First-principles data

- Sc3Co2Si7 [Cmmm]: r²SCAN interband ε2 (3 eV) 17, interband ε2 (5 eV) 11
- LaYBiAs [R3m]: r2SCAN+rVV10 interband ε2 (0.5 eV) 3.2, interband ε2 (0.75 eV) 7.8, interband ε2 (1 eV) 13, interband ε2 (1.25 eV) 14, interband ε2 (1.5 eV) 12, interband ε2 (2 eV) 8.8
- V5Zn [C2/m]: r²SCAN interband ε2 (3 eV) 23, interband ε2 (5 eV) 6.3
- Pd3Sb [Pmmn]: r²SCAN interband ε2 (0.5 eV) 72, interband ε2 (0.75 eV) 42, interband ε2 (1 eV) 26, interband ε2 (1.25 eV) 20, interband ε2 (1.5 eV) 16, interband ε2 (2 eV) 15
- CoSi [P2_1/c]: r²SCAN interband ε2 (0.5 eV) 7.9, interband ε2 (0.75 eV) 19, interband ε2 (1 eV) 35, interband ε2 (1.25 eV) 27, interband ε2 (1.5 eV) 21, interband ε2 (2 eV) 21
- BaRuAsF [P4/nmm]: r²SCAN interband ε2 (0.5 eV) 1.0, interband ε2 (0.75 eV) 4.0, interband ε2 (1 eV) 3.5, interband ε2 (1.25 eV) 4.3, interband ε2 (1.5 eV) 5.7, interband ε2 (2 eV) 21
- LaPtAuAl5 [Imm2]: r²SCAN interband ε2 (3 eV) 16, interband ε2 (5 eV) 7.3
- Pd6ZnSb [P4/mmm]: r²SCAN interband ε2 (0.5 eV) 46, interband ε2 (0.75 eV) 50, interband ε2 (1 eV) 44, interband ε2 (1.25 eV) 42, interband ε2 (1.5 eV) 39, interband ε2 (2 eV) 30
- ZrTiCSe [P-6m2]: r²SCAN interband ε2 (3 eV) 8.5, interband ε2 (5 eV) 12
- Pd4BiSb [C2/m]: r²SCAN interband ε2 (0.5 eV) 69, interband ε2 (0.75 eV) 33, interband ε2 (1 eV) 21, interband ε2 (1.25 eV) 19, interband ε2 (1.5 eV) 16, interband ε2 (2 eV) 14
- La2ZrPd9 [P4/mmm]: r²SCAN interband ε2 (3 eV) 19, interband ε2 (5 eV) 12
- Y3Ru2 [I4/mmm]: r2SCAN+rVV10 interband ε2 (0.5 eV) 37, interband ε2 (0.75 eV) 29, interband ε2 (1 eV) 35, interband ε2 (1.25 eV) 27, interband ε2 (1.5 eV) 21, interband ε2 (2 eV) 16
- CaRuRhP2 [I-4m2]: r²SCAN interband ε2 (3 eV) 11, interband ε2 (5 eV) 8.2
- YAuZn4 [Cmcm]: r²SCAN interband ε2 (3 eV) 9.8, interband ε2 (5 eV) 7.0
- SrIr2In3 [Cmcm]: r²SCAN interband ε2 (3 eV) 8.0, interband ε2 (5 eV) 8.3
- Ca4Mg3Al [P4/mmm]: r²SCAN interband ε2 (3 eV) 6.3, interband ε2 (5 eV) 2.3
- In5Ga2Sn5 [C2/m]: r²SCAN interband ε2 (0.5 eV) 228, interband ε2 (0.75 eV) 117, interband ε2 (1 eV) 76, interband ε2 (1.25 eV) 51, interband ε2 (1.5 eV) 36, interband ε2 (2 eV) 20
- Mg3Pt12Si [P4/mmm]: r²SCAN interband ε2 (0.5 eV) 56, interband ε2 (0.75 eV) 48, interband ε2 (1 eV) 37, interband ε2 (1.25 eV) 31, interband ε2 (1.5 eV) 31, interband ε2 (2 eV) 36
- Sc4As2PS [P2/m]: r²SCAN interband ε2 (3 eV) 10, interband ε2 (5 eV) 9.1
- Ba2NiRhIn4 [Amm2]: r²SCAN interband ε2 (3 eV) 12, interband ε2 (5 eV) 5.9
- Sr2RhAu3Ga4 [P-4m2]: r²SCAN interband ε2 (0.5 eV) 62, interband ε2 (0.75 eV) 52, interband ε2 (1 eV) 48, interband ε2 (1.25 eV) 31, interband ε2 (1.5 eV) 24, interband ε2 (2 eV) 15
- MgGa3Sn [Pmmn]: r²SCAN interband ε2 (0.5 eV) 177, interband ε2 (0.75 eV) 95, interband ε2 (1 eV) 72, interband ε2 (1.25 eV) 60, interband ε2 (1.5 eV) 49, interband ε2 (2 eV) 32
- Hf2RhCu [P4/mmm]: r²SCAN interband ε2 (3 eV) 7.5, interband ε2 (5 eV) 11
- Y2Ni3PdP4 [P-4m2]: r²SCAN interband ε2 (0.5 eV) 44, interband ε2 (0.75 eV) 30, interband ε2 (1 eV) 40, interband ε2 (1.25 eV) 26, interband ε2 (1.5 eV) 17, interband ε2 (2 eV) 17
- HfTi5Ru4 [P4/mmm]: r²SCAN interband ε2 (0.5 eV) 75, interband ε2 (0.75 eV) 34, interband ε2 (1 eV) 33, interband ε2 (1.25 eV) 28, interband ε2 (1.5 eV) 24, interband ε2 (2 eV) 34
- Sc3CoRh2 [P4/mmm]: r²SCAN interband ε2 (0.5 eV) 89, interband ε2 (0.75 eV) 46, interband ε2 (1 eV) 30, interband ε2 (1.25 eV) 25, interband ε2 (1.5 eV) 19, interband ε2 (2 eV) 11
- CaTiAs2 [R-3m]: r²SCAN interband ε2 (3 eV) 11, interband ε2 (5 eV) 8.4
- Sr2PtAlO6 [P-1]: r²SCAN interband ε2 (3 eV) 0.90, interband ε2 (5 eV) 3.3
- Sc2Co3Al [P6_3/mmc]: r²SCAN interband ε2 (3 eV) 11, interband ε2 (5 eV) 7.0
- CrB-type HfAl [Cmcm]: r²SCAN interband ε2 (0.5 eV) 30, interband ε2 (0.75 eV) 24, interband ε2 (1 eV) 22, interband ε2 (1.25 eV) 18, interband ε2 (1.5 eV) 17, interband ε2 (2 eV) 17
- FePtO4 [I41md]: r2SCAN+U interband ε2 (3 eV) 5.6, interband ε2 (5 eV) 6.3
- Y3Ru2Rh [P4/mmm]: r²SCAN interband ε2 (3 eV) 9.7, interband ε2 (5 eV) 9.7